Simulation summary

According to CHGNet 0.3.0+D3(BJ) (machine-learned potential), CdGa$_{2}$SnO$_{6}$ [P$\bar{3}$m1] (-1% equibiaxial strain in (0001)) has an E$_{strained}$ − E$_{unstrained}$ of 1.587 meV atom⁻¹ and an avg. in-plane stress (+ = tension) of -2.076 GPa.
At the DFT-LDA level, RbNa5S6 [Amm2] (+3% biaxial strain in the (010) plane, other dimensions held) shows a directional harmonic mean hole mass ⟨1/m$_{h}$*⟩⁻¹ of 1.212 m_e, an E$_{strained}$ − E$_{unstrained}$ of 6.657 meV atom⁻¹ and an avg. in-plane stress (+ = tension) of 1.712 GPa.
According to GFN1-xTB (tight binding), 3R-molybdenum diselenide (-0.5% equibiaxial strain in (0001)) (remark: doubtful: it relaxed to a cell whose proportions differ from the given one's by over 8%) has a V/N of 20.0 Å³/atom.
At the DFT (PBEsol) level, MnCoPtNi$_{9}$ [P4mm] shows a formation enthalpy of -0.04 eV atom⁻¹.
At the DFT (PBE) level, GeSb$_{2}$Se$_{2}$Te$_{2}$ [R$\bar{3}$m] shows a formation enthalpy of 0.01 eV atom⁻¹.
At the PBE+D3(BJ) level, bayerite H$_{3}$AlO$_{3}$ [P2$_{1}$/c] shows a V/N of 7.2 Å³/atom.
According to DFT (PBE), HfZr$_{3}$S$_{8}$ [P$\bar{4}$2m] (P = 3 GPa) has a calculated minimum direct band gap of 0.941 eV.
According to r2SCAN+D3(BJ), CsRbSnBr6 [F-43m] has a V/N of 34.3 Å³/atom.